Rh3CuZn2 (space group Cmmm), (010) surface, 12.6 Å film / HISS / N(E) within ~0.2 eV of EF: 0.480 states/eV per atom